| Formula | Symmetry | System | Functional | Remark | Result |
|---|---|---|---|---|---|
| Ga₃V₂Si | Fdd2, #43 | - | LDA | doubtful: it includes the strain energy of another functional's geometry | ΔH_f -0.11 eV per atom |
| Al₂Ca | R3̄m, #166 | cell parameters taken from CaSn₂ | r²SCAN | - | avg. NN distance r_NN 2.853 Å; Al-site bond length averaged over the 7 nearest neighbours 3.100 Å |
| Zr₂LaNaO₆ | R3, #146 | - | LDA | - | theoretical band gap E_g 3.87 eV |
| Ga₂Ca₅P₄ | Cmce, #64 | - | GGA-PBEsol | - | ΔH_f -0.84 eV per atom |
| ZrTaCSn | P3m1, #156 | P3m1 configuration, 17% heteroatomic pairs | MACE-MPA-0 (machine-learned potential) | - | volume per atom 16.9 Å^3/atom |
| ReF6 | R-3 | - | rev-vdW-DF2 | - | net spin moment 0.14 μ_B/atom |
| Rh₂Cr | Pnma, #62 | - | TM | - | density of electronic states g(E) within roughly 0.4 eV on either side of the Fermi level 0.911 states/eV per atom |
| Al₂CuPd₆ | Fmmm, #69 | - | LDA | - | density of electronic states g(E) within roughly 0.2 eV on either side of the Fermi level 0.344 states/eV per atom |